{"formula": "YCuZnIn2", "sg": "I4mm, tetragonal", "xc": "r2SCAN", "calculated bandgap [eV]": 0.00}
{"formula": "C8H18N2Se4", "sg": "C2/m, monoclinic", "xc": "vdW-DF-C09", "remark": "doubtful: it includes the strain energy of another functional's geometry", "formation enthalpy [eV/atom]": -0.07}
{"formula": "Ca2Si3O8", "sg": "C2/m, monoclinic", "case": "(001) plane strained biaxially by +0.5%", "xc": "B3PW91", "strong optical absorption onset E_onset at 10 μm⁻¹ [eV]": 8.095, "reflectance (589 nm) [%]": 6.705, "index of refraction at 589 nm": 1.699, "optical extinction coefficient at a wavelength of 589 nm": 0.000, "index of refraction at 193 nm": 1.861, "optical extinction coefficient at a wavelength of 193 nm": 0.000}
{"formula": "tantalum tetrafluoride (TaF4)", "sg": "I4/mmm, tetragonal", "xc": "LDA", "C33 [GPa]": 74.66, "C44 [GPa]": 24.27, "ν_VRH": 0.252}
{"formula": "C8H4Cr2Se8P2", "sg": "Cmce, orthorhombic", "xc": "mBEEF", "directionally averaged hole effective mass (harmonic mean) [m₀]": 0.887}
{"formula": "Ir5Cu", "sg": "P4/mmm, tetragonal", "xc": "PBEsol", "volume [Å3/atom]": 13.7}
{"formula": "TiInCl6", "sg": "R-3, rhombohedral", "xc": "PBEsol+DMFT", "largest long-lived d-shell local moment in the paramagnetic state [μB]": 0.878, "largest unscreened (instantaneous) d-shell local moment [μB]": 1.442}
{"formula": "Ta2Se3", "sg": "P2_1/m, monoclinic", "case": "(100) plane strained biaxially by +1.5%", "xc": "PET-OMAD-S (machine-learned potential)", "volume [Å3/atom]": 19.7}